Compound & Symmetry & Theory & Magnetic moment [μB/atom] \\
\hline
potassium manganese nickel fluoride (K2MnNiF6) & R3m & PBE+U & 0.20 \\